{"formula": "low-density amorphous InGaZnO₄ (5.53 g/cm³)", "case": "Ga atom (bonded to 4 O; 3.69 Å from the defect) at an O vacancy (charge 0; the missing O was bonded to 1 In, 1 Ga and 1 Zn; nearest metals Ga at 1.5 Å, Zn at 1.7 Å, In at 2.1 Å, Ga at 2.8 Å and Ga at 3.3 Å)", "xc": "HSE06 on r2SCAN geometries", "remark": "such values missed their lab check; a learned potential made the glass", "⁷¹Ga QCC (C_Q) [MHz]": -14.0}
{"formula": "amorphous SiO2 with 4.1 OH per nm²", "case": "reaction C4H11O2Si* + H* → C4H10 + H2O2Si* at a full inhibitor layer of butyltrihydroxysilane (bound by Si(nBu)(OH)3 + H* → SiC4H11O2* + H2O; 2.8 per nm²), 1.45 nm² cell", "xc": "ωB97M-V//r2SCAN+rVV10", "remark": "r2SCAN+rVV10 missed its lab check on layers' densities and losses; a higher saddle may lie on the way; one patch of a glass that a learned potential made; the slab has a lower form", "activation energy [eV]": 2.64}
{"formula": "non-crystalline Si₃N₄ with 4.3 surface NH₂ and 4.3 surface NH per square nanometer", "case": "reaction N-H* + MoCl5 → N-MoCl4* + HCl at a full inhibitor layer of acetylacetone (enol) (bound by Hacac + NH2* → C5H7O2* + NH3; 3.4 per nm²), less one molecule per cell,, surface cell area 1.16 nm²", "xc": "HSE06-D3(BJ)//r2SCAN+rVV10", "remark": "not checked against measurements; its edge-sharing tetrahedra may be unusually reactive; one patch of a glass that a learned potential made; the slab has a lower form", "reaction energy to the fully separated products, referenced to the separated reactants [eV]": -0.70}
{"formula": "wurtzite-structure Al₀.₇₅Sc₀.₂₅N with 8.33% of its cation sites occupied by Gd", "case": "zero stress, one Al₃₂Sc₁₂Gd₄N₄₈ special quasirandom structure (SQS)", "xc": "HSE06", "remark": "the same calculation in r2SCAN+rVV10 missed its lab check", "ε∞ perpendicular to c": 4.85, "εzz^∞ (z ∥ c)": 5.02}
{"formula": "an antiparallel bilayer of SnS2 in AbC AcB stacking", "case": "under a vertical pressure of 8 GPa, sites lettered from the bottom, anions in capitals", "xc": "optB86b-vdW", "remark": "not checked against measurements", "absolute VBM position (referenced to the vacuum above) [eV]": -6.450, "CBM energy referenced to the top-surface vacuum level [eV]": -5.388}
{"formula": "isolated F adatom on an unsupported GaS monolayer", "xc": "dielectric-dependent range-separated hybrid r2SCAN", "remark": "the same atoms are lower as another defect; such values missed their lab check", "E(+/0) - E_VBM [eV]": 1.79, "E_CBM - E(+/0) [eV]": 2.50, "vacuum-referenced (+1/0) charge transition level [eV]": -5.55, "E(0/-) - E_VBM [eV]": 2.51, "E_CBM - E(0/-) [eV]": 1.78, "vacuum-referenced (0/-1) charge transition level [eV]": -4.82}
{"formula": "the aqueous cleavage of the Al-N bond of Al(OH)2(H2O)-NHAl(OH)2(H2O) (a cluster model of AlN) by water (helped by NH3)", "case": "3 further explicit waters, etchant at 1 mol/L, hydrolysis", "xc": "LC-ωPBE-D3(BJ)/SMD//B3LYP-D4", "remark": "this method missed its lab check; the change with temperature is unreliable; the metal has fewer neighbors than in many solids, so may react far more easily than its film; the metal may hold too few waters; ωB97M-V's barriers on metals are below measured ones; forms with a further bridge, which can be much lower, were left out", "common logarithm of the transition-state theory (TST) rate per bond per second in 1 molar etchant at 80 °C": 4.4}
{"formula": "Al3Ta", "sg": "I4/mmm", "case": "randomly placed Ta atoms on Al sites, D022 structure, 6.2 per 100 lattice sites, or 8% of the Al sites", "xc": "PBEsol", "shortest Ta–Ta distance [Å]": 2.64, "minimum Ta–Al nearest-neighbor distance [Å]": 2.67, "shortest Al–Al distance [Å]": 2.66}